When USb2 (Pnma) is calculated with MACE-MPA-0 (machine-learned potential), the shear modulus (Hill average) is 32.69 GPa, the Young's modulus (Hill average) is 85.53 GPa, the Poisson's ratio (Hill average) is 0.308, the longitudinal speed of sound in a polycrystal is 3.454 km/s, the transverse speed of sound in a polycrystal is 1.818 km/s and the elastic Debye temperature is 201.9 K.

We ran GLLB-SC on Zn2Pb2SSe3 (P3m1, #156) and found that its mean electron effective mass is 0.46 electron masses.

When Ta2ScYO8 (I-4, #82) is calculated with DFT (r2SCAN) (remark: doubtful), the hole mass (harmonic mean over directions) is 1.939 m_e.

We ran DFT (PBEsol) on SnZr3 (P63/mmc, #194) and found that its density of states within about 0.2 eV of the Fermi level is 0.842 states/eV per atom.

When Ni5Co4Cu3 (Pmm2, #25) is calculated with DFT (r2SCAN), the net magnetic moment is 0.90 μB per atom.

When CrSrF6 (R-3m, #166) is calculated with mBEEF, the largest spin moment on one atom is 2.066 μB.

When RuCo2NiAl4 (P4/mmm) (+2.4% biaxial strain in the (100) plane) is calculated with DFT (r2SCAN) (remark: doubtful), the volume is 12.4 Å³ per atom.

When HfLi2SSe2 (C2/m, #12) is calculated with MACE-MPA-0 (machine-learned potential), the formation energy is -1.31 eV per atom.

We ran HLE17 on BaMg2Si2O7 (C2/c) (+4.5% biaxial strain in the (001) plane) and found that its calculated smallest direct gap is 5.905 eV.

When GaZn2AuBa (I4mm, #107) is calculated with DFT (r2SCAN), the density is 7.998 g/cm³, the mean distance to the nearest neighbour is 2.781 Å, the lattice constant a is 4.581 Å, the lattice constant c is 10.58 Å and the mean distance from the Ga site to its 5 nearest neighbours is 2.609 Å.

We ran DFT (r2SCAN) on Al2AgBa (R-3m, #166) and found that its formation energy is -0.24 eV per atom.

When GST124 (R-3m, #166) (+3% biaxial strain in the (0001) plane) is calculated with revTPSS, the calculated band gap is 0.00 eV.

When RuCo3Ni3 (R3m) (+1.5% biaxial strain in the (0001) plane) is calculated with DFT (r2SCAN), the volume is 11.5 Å³ per atom.

We ran PET-OMat-S+D3(BJ) (machine-learned potential) on C6H6N2O2Te (P-1, #2) (at 1.5 GPa) (remark: without LO-TO splitting) and found that its highest zone-center phonon frequency is 3322 cm⁻¹.

We ran PET-OMat-S (machine-learned potential) on IrMoO5 (Amm2) (remark: without LO-TO splitting) and found that its highest zone-center phonon frequency is 824 cm⁻¹.

We ran r2SCAN+D3(BJ) on Bi8Te3 (R-3m, #166) (-2% uniaxial strain along [0001]) and found that its calculated band gap is 0.00 eV.